Calculated properties

Q: What does ωB97M-V/SMD//B3LYP-D4 give for the aqueous reaction Si(NHSiH3)2F-NHSiH3 + OH⁻ (Si–N scission, SiN_x cluster model) (3 additional explicit H₂O, etchant at 1 mol L⁻¹, associative reaction path) (remark: this method missed its lab check)?
A: The Gibbs free energy of association of the separated reactants into the reactant complex at 25 °C is 30.9 kJ mol⁻¹, the Gibbs free energy of the first transition state (Si-O bond formation and H transfer) relative to the separated reactants at 25 °C is 50.1 kJ mol⁻¹, the Gibbs free energy at 25 °C of adduct intermediate Int1 referenced to the infinitely separated reactants is -17.7 kJ mol⁻¹, the G_rel of intermediate 2 (adduct, 25 °C, reference: reactants at infinite separation) is 19.9 kJ mol⁻¹, the TS3 free energy vs. free reactants (H transfer with Si-N bond rupture, 25 °C) is 21.5 kJ mol⁻¹ and the relative free energy of the product complex (PC) at 25 °C, with the sum of the isolated reactants set to zero is -34.7 kJ mol⁻¹.

Q: What does ωB97M-V/SMD//B3LYP-D4 give for Si-Si bond cleavage in SiH2(OH)-SiH(SiH3)2 (a cluster model of silicon) by HF in aqueous solution (3 additional explicit H₂O, etchant at 1 mol L⁻¹, associative reaction path) (remark: this method missed its lab check)?
A: The in vacuo electronic energy contribution to the free energy of activation at 25 °C is 44.1 kJ mol⁻¹, the continuum solvation contribution to ΔG‡ at 25 °C is -37.7 kJ mol⁻¹, the ΔZPE term of the free-energy barrier ΔG‡ at 25 °C is 8.2 kJ mol⁻¹, the finite-temperature enthalpy correction to the Gibbs free energy barrier (without ZPVE) at 25 °C is -0.2 kJ mol⁻¹ and the entropy correction (-TΔS) to the Gibbs activation energy at 25 °C is 50.4 kJ mol⁻¹.

Q: What does PBE0-D3(BJ)//ωB97X-D3(BJ) give for the gas-phase dissociation HfCp(OH)2 → HfCp(OH) + OH (remark: not checked against measurements)?
A: The ΔE_diss(0 K) is 5.45 eV.

Task: estimate the ωB97M-V//PBE0-D3(BJ) result for the gas-phase reaction YCp2(OiPr) → YCp2 + OiPr (remark: not checked against measurements).
Answer: bond dissociation enthalpy (BDE) at 298 K 491.5 kJ mol⁻¹, Gibbs free energy of reaction at 298 K and 1 bar 439 kJ mol⁻¹, Gibbs free energy of reaction at 500 K and 1 bar 401 kJ mol⁻¹ and Gibbs free energy of reaction at 700 K and 1 bar 362 kJ mol⁻¹

Q: What does ωB97M-V/SMD//B3LYP-D4 give for aqueous-phase Si–H scission of SiH3-H by HF (3 additional explicit H₂O, etchant at 1 mol L⁻¹, associative reaction path) (remark: this method missed its lab check)?
A: The Gibbs free energy of association of the separated reactants into the reactant complex at 25 °C is 25.3 kJ mol⁻¹, the ΔG(separated reactants → intermediate adduct) at 25 °C is 83.5 kJ mol⁻¹ and the relative free energy of the product complex (PC) at 25 °C, with the sum of the isolated reactants set to zero is -48.2 kJ mol⁻¹.

Q: What does HISS give for an Al substitutional on Hf in monoclinic HfO2 [P2_1/c, monoclinic] (μ_tot(q = +1) = 2 μB, μ_tot(q = 0) = 1 μB) (remark: the same atoms are lower as another defect)?
A: The ΔQ (+1/0) is 3.17 amu^½ Å and the maximum displacement of any atom between the q = +1 and q = 0 geometries is 0.13 Å.

Q: What does r2SCAN-D4/SMD//B3LYP-D4 give for the aqueous cleavage of the Si-N bond of Si(NH2)3-NHSiH3 (a cluster model of silicon nitride) by water (helped by NH4⁺) (3 additional explicit H₂O, etchant at 1 mol L⁻¹, associative reaction path) (remark: this method missed its lab check; the change with temperature is unreliable; probably overstates the barrier, as another protonated group would leave first; ωB97M-V's Si-N barriers are far below those from measured etch rates)?
A: The lg(k/s⁻¹) per bond from Eyring theory at 80 °C and c(etchant) = 1 mol/L is 5.7.

Q: What does ωB97M-V/SMD//B3LYP-D4 give for the aqueous reaction Si(NHSiH3)(OH)2-NHSiH3 + HF2⁻ (Si–N scission, SiN_x cluster model) (3 additional explicit H₂O, etchant at 1 mol L⁻¹, associative reaction path) (remark: this method missed its lab check; the change with temperature is unreliable; ωB97M-V's Si-N barriers are far below those from measured etch rates)?
A: The Gibbs free energy of activation ΔG‡ at 80 °C for the greatest climb from the reactants or any previously reached minimum is 66.1 kJ mol⁻¹ and the lg(k/s⁻¹) per bond from Eyring theory at 80 °C and c(etchant) = 1 mol/L is 3.1.

Q: What does r2SCAN+rVV10 give for the band of the symmetric Mo-O stretch of O bonded to three Mo (mixed with the motion of the slab's own bonds; 8 modes per cell) on Mo(110), with half a layer of O in threefold hollows (2×1) (cell covering 1.1 square nanometres) (remark: not checked against measurements)?
A: The infrared intensity per cell for polarization perpendicular to the surface is 41 km/mol.

Task: estimate the DFT-PBEsol result for perovskite-type BaTiO3 in which tin replaces 5 of the titanium atoms in 8 formula units (one quasi-random cell, stress-free, space group Amm2, pseudocubic axes a ≤ b ≤ c) (remark: not checked against measurements).
Answer: lattice parameter along the a axis 4.052 Å, unit cell parameter b 4.087 Å, c-axis length 4.087 Å, cell volume divided by the number of formula units 67.68 Å3, mean metal–anion–metal bridging angle between octahedra 177.1 ° and maximum lattice angle deviation from 90° 0.1 °

Q: What does ωB97X-D3(BJ) give for gaseous Fe(CO)3(N2) (name: tricarbonyl(dinitrogen)iron)?
A: The central atom–ligand distance d(Fe–C) is 1.842 Å, the central atom–ligand distance d(Fe–N) is 1.992 Å, the minimum C-Fe-C angle is 97 °, the maximum C-Fe-C angle is 99 °, the smallest carbon–iron–nitrogen angle is 110 ° and the widest angle at iron between Fe–C and Fe–N bonds is 136 °.

Task: estimate the ωB97X-D3(BJ) result for gaseous SiF(NMe2)⁺ (doublet, cation of: (dimethylamido)fluorosilicon).
Answer: distance between the silicon and fluorine atoms 1.560 Å, distance between the silicon and nitrogen atoms 1.635 Å and angle subtended at Si by F and N 120 °

Task: estimate the DFT-HSE06 result for the F dopant at the O site of amorphous Ga-Zn-O with cation ratio Ga:Zn = 1:5 (3-fold O site, pre-defect distances 1.88/1.90 Å to Zn and 1.98 Å to Ga) (remark: a learned potential made the glass; not checked against measurements; one site in one model).
Answer: Ec − ε(+/-) -0.89 eV

Q: What does PBE0-D3(BJ)//ωB97X-D3(BJ) give for fragmentation of a free Se(CF3) molecule into CF3⁺ + Se⁻ by inelastic electron scattering (remark: not checked against measurements)?
A: The reaction threshold energy from thermochemistry at 0 K is 9.68 eV.

Task: estimate the PBE0-D3(BJ)//ωB97X-D3(BJ) result for the gas-phase dissociative ionization e⁻ + MoBr2(CO)4 → MoBr(CO)4 + Br⁺ + 2 e⁻ (remark: not checked against measurements).
Answer: reaction threshold energy from thermochemistry at 0 K 14.29 eV

Task: estimate the DFT-HSE06 result for migration of the Fe interstitial in bixbyite In2O3 [Ia-3, cubic] (path: the lowest for long-range travel, charge +3) (remark: the supercell may bias an open shell's anisotropy; not checked against measurements).
Answer: biaxial strain sensitivity of the activation energy for migration, (001) plane, tension positive, signed minimum over orientations -155 meV/%, rate of change of the diffusion barrier with equibiaxial tensile strain in the (001) plane, highest value over orientations 6 meV/%, lowest (signed) strain coefficient of the migration energy among orientations, under uniaxial tension along [110] -99 meV/% and max. dE_m/dε over orientations (uniaxial stress ∥ [110], tensile ε > 0) 85 meV/%